crystal & symmetry & functional & mass density [g cm⁻³] & formation energy with respect to competing phases [meV atom⁻¹] & cohesive energy of the solid [eV per atom] \\
\hline
PdP$_{4}$F$_{12}$ & I-43m, cubic & r²SCAN+rVV10 & 2.91 & 13 & 4.18 \\